Simulation summary

## Pt$_2$ZnGa$_2$ in P$\bar{3}$m1, no. 164
PET-OMat-S (machine-learned potential) results
remark: without LO-TO splitting
highest zone-center phonon: 207 cm-1

## LaTa$_2$Ge$_2$ in I4/mmm, no. 139, under biaxial strain of -0.75% in the (100) plane
PET-OMAD-S (machine-learned potential) results
energy relative to the unstrained cell: 0.401 meV/atom
mean in-plane stress, positive in tension: -0.409 GPa